{"formula": "orthorhombic ZrNb2Rh5", "sg": "Pbam", "xc": "r²SCAN", "reflectance dip wavelength [nm]": 550, "reflectivity at the bottom of the spectral dip [%]": 56}
{"formula": "orthorhombic Ba3Zn8", "sg": "Immm", "xc": "r²SCAN", "reflectance dip wavelength [nm]": 410, "reflectivity at the bottom of the spectral dip [%]": 42}
{"formula": "orthorhombic BaMgAg2Ga", "sg": "Imm2", "xc": "r²SCAN", "reflectance dip wavelength [nm]": 430, "reflectivity at the bottom of the spectral dip [%]": 54}
{"formula": "NbAu4Zn3", "sg": "P4/mmm", "xc": "r²SCAN", "reflectance dip wavelength [nm]": 580, "reflectivity at the bottom of the spectral dip [%]": 55}
{"formula": "rhombohedral Sr2Zn17", "sg": "R-3m", "xc": "r²SCAN", "reflectance dip wavelength [nm]": 700, "reflectivity at the bottom of the spectral dip [%]": 67}
{"formula": "orthorhombic V5W3", "sg": "Cmmm", "xc": "r²SCAN", "reflectance dip wavelength [nm]": 400, "reflectivity at the bottom of the spectral dip [%]": 50}
{"formula": "Zr3NiAl3Ge2", "sg": "P-62m", "xc": "r²SCAN", "reflectance dip wavelength [nm]": 520, "reflectivity at the bottom of the spectral dip [%]": 46}
{"formula": "L12 CrPd3", "sg": "Pm-3m", "xc": "r²SCAN", "reflectance dip wavelength [nm]": 520, "reflectivity at the bottom of the spectral dip [%]": 51}
{"formula": "YPt6B2", "sg": "P6/mmm", "xc": "r²SCAN", "reflectance dip wavelength [nm]": 610, "reflectivity at the bottom of the spectral dip [%]": 49}
{"formula": "orthorhombic HfCu6Ga6", "sg": "Immm", "xc": "r²SCAN", "reflectance dip wavelength [nm]": 480, "reflectivity at the bottom of the spectral dip [%]": 55}
{"formula": "tetragonal Ir4Zn5", "sg": "I4/mmm", "xc": "r²SCAN", "reflectance dip wavelength [nm]": 610, "reflectivity at the bottom of the spectral dip [%]": 50}
{"formula": "hexagonal Ni2TiSi", "sg": "P63/mmc", "xc": "r²SCAN", "reflectance dip wavelength [nm]": 700, "reflectivity at the bottom of the spectral dip [%]": 44}
{"formula": "cubic IrInSn", "sg": "F-43m", "xc": "r²SCAN", "reflectance dip wavelength [nm]": 620, "reflectivity at the bottom of the spectral dip [%]": 40}
{"formula": "tetragonal Ca4TlPb3", "sg": "P4/mmm", "xc": "r²SCAN", "reflectance dip wavelength [nm]": 430, "reflectivity at the bottom of the spectral dip [%]": 32}
{"formula": "orthorhombic Hf6RuRh5", "sg": "Cmmm", "xc": "r²SCAN", "reflectance dip wavelength [nm]": 520, "reflectivity at the bottom of the spectral dip [%]": 32}
{"formula": "orthorhombic Y3Te4", "sg": "Pbam", "xc": "r2SCAN+rVV10", "reflectance dip wavelength [nm]": 700, "reflectivity at the bottom of the spectral dip [%]": 19}
{"formula": "tetragonal Y2AgAu2", "sg": "P4/mbm", "xc": "r²SCAN", "reflectance dip wavelength [nm]": 440, "reflectivity at the bottom of the spectral dip [%]": 35}
{"formula": "monoclinic La2BC2", "sg": "C2/m", "xc": "r²SCAN", "reflectance dip wavelength [nm]": 560, "reflectivity at the bottom of the spectral dip [%]": 21}
{"formula": "Sc4NiPdCu2", "sg": "R-3m", "xc": "r²SCAN", "reflectance dip wavelength [nm]": 430, "reflectivity at the bottom of the spectral dip [%]": 29}
{"formula": "tetragonal Sr2Au3Al4Si", "sg": "P-4m2", "xc": "r²SCAN", "reflectance dip wavelength [nm]": 410, "reflectivity at the bottom of the spectral dip [%]": 48}
{"formula": "Ba3Cu4Al4", "sg": "I-43m", "xc": "r²SCAN", "reflectance dip wavelength [nm]": 440, "reflectivity at the bottom of the spectral dip [%]": 48}
{"formula": "cubic Ba2NiPaO6", "sg": "Fm-3m", "xc": "r2SCAN+U", "reflectance dip wavelength [nm]": 700, "reflectivity at the bottom of the spectral dip [%]": 4}
{"formula": "tetragonal CaLa2Rh2", "sg": "P4/mbm", "xc": "r²SCAN", "reflectance dip wavelength [nm]": 550, "reflectivity at the bottom of the spectral dip [%]": 52}
{"formula": "SrRh2B2", "sg": "I4/mmm", "xc": "r²SCAN", "reflectance dip wavelength [nm]": 700, "reflectivity at the bottom of the spectral dip [%]": 35}
{"formula": "triclinic VRu2Ir", "sg": "P1", "xc": "r²SCAN", "reflectance dip wavelength [nm]": 670, "reflectivity at the bottom of the spectral dip [%]": 65}
{"formula": "orthorhombic Sc2TiPt3", "sg": "Immm", "xc": "r²SCAN", "reflectance dip wavelength [nm]": 400, "reflectivity at the bottom of the spectral dip [%]": 40}
{"formula": "rhombohedral La2PtAl6Ge4", "sg": "R-3m", "xc": "r²SCAN", "reflectance dip wavelength [nm]": 480, "reflectivity at the bottom of the spectral dip [%]": 44}
{"formula": "MgIr3B", "sg": "R-3m", "xc": "r²SCAN", "reflectance dip wavelength [nm]": 540, "reflectivity at the bottom of the spectral dip [%]": 50}
{"formula": "cubic GaV4S8", "sg": "F-43m", "xc": "r²SCAN", "reflectance dip wavelength [nm]": 400, "reflectivity at the bottom of the spectral dip [%]": 28}
{"formula": "orthorhombic V6MoFe", "sg": "Cmmm", "xc": "r²SCAN", "reflectance dip wavelength [nm]": 460, "reflectivity at the bottom of the spectral dip [%]": 55}
{"formula": "monoclinic La4AsTe2Se", "sg": "P2/m", "xc": "r2SCAN+rVV10", "reflectance dip wavelength [nm]": 670, "reflectivity at the bottom of the spectral dip [%]": 11}
{"formula": "tetragonal Y2Pt3AgGe4", "sg": "P-4m2", "xc": "r²SCAN", "reflectance dip wavelength [nm]": 510, "reflectivity at the bottom of the spectral dip [%]": 40}